Simulation summary

CsCl-type PdAl, Hf at the Pd position, 1 in 16
functional: HSE06
remark: doubtful
ΔE_sub: 2.74 eV

orthorhombic lanthanum tantalate, Te at the Ta position, 1 in 4
functional: HSE06
remark: doubtful: two programs disagree under PBEsol
ΔE_sub: 8.45 eV

Ba2YPdO6 (space group Fm-3m), La at the Y position, 1 in 4
functional: MS-B86bl
remark: doubtful: it includes the strain energy of another functional's geometry
ΔE_sub: 0.82 eV

Hf5TiC3N3 (space group P3m1), O at the C position (site 1 of 3), 1 in 9
functional: HSE06
ΔE_sub: -3.44 eV

AgCu4Bi (space group F-43m), Pt at the Ag position, 1 in 4
functional: PET-OMat-S (machine-learned potential)
ΔE_sub: -0.20 eV

MgAg2SiS4 (space group I-42m), Ga at the Si position, 1 in 4
functional: rSCAN
remark: doubtful: it includes the strain energy of another functional's geometry
ΔE_sub: 0.77 eV

MgO2 (space group Pa-3), Se substituting for O, 1 in 32
functional: rSCAN
remark: doubtful: it includes the strain energy of another functional's geometry
ΔE_sub: 3.52 eV

corundum-type In2O3 (space group R-3c), Sc substituting for In, 1 in 16
functional: mBEEF
remark: doubtful: it includes the strain energy of another functional's geometry
ΔE_sub: -4.99 eV

Sr2CaInN (space group P4/mmm), Pb at the Sr position, 1 in 16
functional: PBEsol
ΔE_sub: 0.87 eV

Y2PdAu3Al4 (space group P-4m2), Fe at the Pd position, 1 in 4
functional: SevenNet-l3i5 (machine-learned potential)
ΔE_sub: 1.31 eV

Ga3N2P (space group P3m1), Si substituting for Ga (next to 1 N), 1 in 12
functional: r2SCAN
ΔE_sub: -0.01 eV

Cu2CdGeSTe3 (space group Cm), Br at the Te position (site 1 of 2), 1 in 12
functional: GAM
remark: doubtful: it includes the strain energy of another functional's geometry
ΔE_sub: -0.37 eV

ScAgSnS4 (space group Imma), Cl at the S position (next to 1 Ag, 1 Sc and 2 Sn), 1 in 16
functional: PBEsol
ΔE_sub: -0.65 eV

AgNCO (space group P21/m), Se at the Ag position, 1 in 8
functional: r²SCAN+rVV10
ΔE_sub: 1.76 eV

rock-salt PbSe (space group Fm-3m), Ta substituting for Pb, 1 in 16
functional: MACE-MPA-0 (machine-learned potential)
ΔE_sub: 1.33 eV

ScRhAu2 (space group P4/mmm), W at the Sc position, 1 in 8
functional: r²SCAN+SOC
remark: doubtful: it includes the strain energy of another functional's geometry
ΔE_sub: 5.13 eV

Sc4GaN5 (space group I4/mmm), In substituting for Sc (site 2 of 2), 1 in 20
functional: HSE06
remark: doubtful: it includes the strain energy of another functional's geometry
ΔE_sub: 4.96 eV

YGa2Sb (space group P4/mmm), Ge at the Sb position, 1 in 8
functional: r2SCAN
ΔE_sub: 0.18 eV

aluminum vanadate (space group C2/m), Ge at the vanadium position, 1 in 6
functional: HSE06
remark: doubtful: it includes the strain energy of another functional's geometry
ΔE_sub: 4.96 eV

Ti2Rh (space group I4/mmm), Lu at the Ti position, 1 in 18
functional: r2SCAN
ΔE_sub: 1.06 eV

Ga2PSb (space group P1), In substituting for Ga (site 4 of 6), 1 in 12
functional: optB86b-vdW
remark: doubtful: it includes the strain energy of another functional's geometry
ΔE_sub: 0.39 eV

MoCuAl4 (space group P4/mmm), W at the Mo position, 1 in 4
functional: MACE-MPA-0 (machine-learned potential)
remark: doubtful: it relaxed to a cell whose proportions differ from the given one's by over 8%
ΔE_sub: 0.44 eV

Ac3O4I (space group P4/mmm), Te at the I position, 1 in 4
functional: PET-OMat-S (machine-learned potential)
ΔE_sub: 1.14 eV

Ba2GaBi5 (space group I4mm), Al at the Ga position, 1 in 4
functional: PBEsol
remark: doubtful
ΔE_sub: 0.37 eV

L12 TiIr3 (space group Pm-3m), Zr substituting for Ti, 1 in 8
functional: PBEsol
ΔE_sub: 0.12 eV

1T-ZrTe2 (space group P-3m1), Cu substituting for Zr, 1 in 9
functional: optB86b-vdW
remark: doubtful: it includes the strain energy of another functional's geometry
ΔE_sub: 3.77 eV

CrMn2AuN (space group P2), Sb at the Au position, 1 in 6
functional: MACE-MPA-0 (machine-learned potential)
remark: doubtful
ΔE_sub: 0.61 eV

Ca3PdAg2 (space group P4/mmm), Ni substituting for Pd, 1 in 4
functional: PET-OMat-S (machine-learned potential)
ΔE_sub: 1.45 eV

L1₁-ordered PtCu, Ga at the Cu position, 1 in 16
functional: r2SCAN
ΔE_sub: -0.91 eV

kesterite CZTSe, B at the Sn position, 1 in 4
functional: r2SCAN
ΔE_sub: 1.40 eV

Cs2CaCd2O4 (space group C2/m), F at the O position (6-fold site), 1 in 12
functional: PBEsol
ΔE_sub: -1.06 eV

trititanium aluminide (space group Pm-3n), Ga at the Al position, 1 in 8
functional: r2SCAN
ΔE_sub: -0.46 eV